First-principles data

Cu3In (Pm-3m); DFT-r2SCAN; density of states within about 0.2 eV of the Fermi level 0.279 states/eV per atom; mean Fermi velocity 11.81 10⁵ m/s; shear modulus (Hill average) 40.47 GPa; Young's modulus (Hill average) 110.0 GPa; elastic constant C11 152.5 GPa; elastic constant C12 118.4 GPa
TiNbCSi (Pmm2); vdW-DF2; density of states within about 0.2 eV of the Fermi level 0.629 states/eV per atom
SrTiNiAs2 (I-4m2); AM05; density of states within about 0.2 eV of the Fermi level 0.243 states/eV per atom
Nb5In (P4/mmm), (001) biaxial strain, ε = +3.6%; TM; density of states within about 0.2 eV of the Fermi level 0.770 states/eV per atom; energy relative to the unstrained cell 35.89 meV/atom; mean in-plane stress, positive in tension 8.852 GPa
MnPd8 (I4/mmm); HSEsol; density of states within about 0.2 eV of the Fermi level 0.447 states/eV per atom; spin polarisation near the Fermi level -56.54 %; largest spin moment on one atom 4.388 μB
HfRh2Ni (P4/mmm); DFT-HSE06; density of states within about 0.2 eV of the Fermi level 0.676 states/eV per atom; mean Fermi velocity 4.352 10⁵ m/s; shear modulus (Hill average) 114.7 GPa; Young's modulus (Hill average) 294.1 GPa; elastic constant C11 337.3 GPa; elastic constant C12 161.8 GPa
Li6InSn (P-6m2), lattice fixed to that of Mg6InSn; AM05; density of states within about 0.2 eV of the Fermi level 0.460 states/eV per atom
MoZn2 (R-3m), lattice fixed to that of MoPd2; DFT-HSE06; density of states within about 0.2 eV of the Fermi level 0.393 states/eV per atom; mean Fermi velocity 5.373 10⁵ m/s
TaNb2WP4 (Pmm2); DFT-r2SCAN; density of states within about 0.2 eV of the Fermi level 0.394 states/eV per atom
SrLaPt2Ge6 (Amm2); DFT-HSE06; density of states within about 0.2 eV of the Fermi level 0.266 states/eV per atom
SnGe4C (I-4m2), at 3 GPa; DFT (LDA); density of states within about 0.2 eV of the Fermi level 0.150 states/eV per atom
MgY2N (P63/mmc); DFT-PBEsol; density of states within about 0.2 eV of the Fermi level 1.028 states/eV per atom; shear modulus (Hill average) 14.18 GPa; Young's modulus (Hill average) 39.64 GPa; elastic constant C11 125.0 GPa; elastic constant C12 53.49 GPa; elastic constant C13 28.00 GPa